Computed values

β-WP2, -1.2% biaxial strain in the (001) plane by PET-MAD-S 1.6 (machine-learned potential) => E_strain 4.773 meV/atom, ⟨σ∥⟩ (tension positive) -4.393 GPa